Simulation summary

According to r²SCAN, a (1 1 0)-oriented cubic ordered W0.25Mo0.75 surface (space group Fm-3m, no. 225) (6.7-Å-thick slab) has a surface energy σ of 3.26 J/m². According to r²SCAN+SOC, a (0 1 0)-oriented monoclinic CaAgGe2 surface (space group P21/m, no. 11) (4.2-Å-thick slab) (remark: doubtful: it includes the strain energy of another functional's geometry) has a surface energy σ of 0.85 J/m². At the GGA-PBEsol level, a (0 0 1)-oriented monoclinic PtAgO2 surface (space group P2/m, no. 10) (19.5-Å-thick slab) shows a surface energy σ of 0.59 J/m². At the EAM (force field) level, the (100) surface of Ta10W (space group C2/m) (17.5 Å film) shows a surface energy σ of 2.48 J/m².